DFT results

Task: estimate the r²SCAN result for recoil-free γ-ray resonance absorption by iridium-193 in Sr₂IrPd₃Sb₄ [P4̄m2].
Answer: Ir quadrupole splitting -0.32 mm/s, electric field gradient (EFG) Vzz at iridium nuclei -2.09 ×10²¹ V/m² and Ir quadrupolar asymmetry parameter ηQ 0.00

Task: estimate the HSE06 + spin-orbit coupling result for BaMg₂Pb₂ [P4/nmm].
Answer: intrinsic Saa(300 K) -19 μV/K